TM predicts that NbAu₂ [Immm] has an average DOS within approximately ±0.2 eV of the Fermi level of 0.512 states/eV per atom and an average band velocity magnitude at E_F of 4.138 10⁵ m/s.
B3PW91 predicts that BeCu₂GeS₄ [Aem2] (remark: doubtful: it includes the strain energy of another functional's geometry) has a ΔE vs. I-4 order of 17.47 meV atom⁻¹.